Sr2AlBiO6 (Fm-3m), at 9 GPa | HSE06@PBE | calculated smallest direct gap: 2.512 eV
In$_{2}$AlAsSb$_{2}$ (F222, #22), +3% biaxial strain in the (001) plane, other dimensions held | TPSS | density of states within about 0.2 eV of the Fermi level: 0.434 states/eV per atom | energy relative to the unstrained cell: 15.35 meV/atom | mean in-plane stress, positive in tension: 3.447 GPa
SnGeO$_{3}$ (R32, #155) | PBE | hole mass (harmonic mean over directions): 0.528 m_e | shear modulus (Hill average): 30.32 GPa | Young's modulus (Hill average): 84.63 GPa | elastic constant C11: 205.5 GPa | elastic constant C12: 121.2 GPa
B1 vanadium carbide | PBEsol (remark: doubtful) | shear modulus (Hill average): 225.2 GPa | Poisson's ratio (Hill average): 0.221 | longitudinal speed of sound in a polycrystal: 10.26 km/s | transverse speed of sound in a polycrystal: 6.136 km/s | elastic Debye temperature: 981.4 K; vs expt.: shear modulus 157 GPa (298 K), Poisson's ratio 0.22 (cubic)
NbCu (R-3m, #166), on the lattice of MoCu | PBE+SOC | density of states within about 0.2 eV of the Fermi level: 0.768 states/eV per atom | mean Fermi velocity: 5.747 10⁵ m/s
Zr$_{3}$Sn (Fm-3m, #225), +4.5% uniaxial strain along [111], other dimensions held | PBEsol (remark: without LO-TO splitting) | highest zone-center phonon: 180 cm⁻¹
ZrVSe2Te2 (Pm), +6.75% shear strain between [010] and [001] | LDA | density of states within about 0.2 eV of the Fermi level: 0.584 states/eV per atom | spin polarisation near the Fermi level: 58.65 % | largest spin moment on one atom: 1.552 μB
HfZr$_{2}$Nb$_{2}$N$_{5}$ (I4mm, #107), at 10 GPa | MS2 | volume: 11.0 Å³ per atom